| Compound | Space group | System | Theory | Calculated maximum gap around the Fermi energy [eV] | Calculated highest occupied to lowest unoccupied eigenvalue gap [eV] |
|---|---|---|---|---|---|
| SrSc2ZrO6 | Pmc21 | neutral oxygen vacancy (V_O) (site 4 of 4), 40-atom cell | r2SCAN+rVV10 | 2.804 | 1.109 |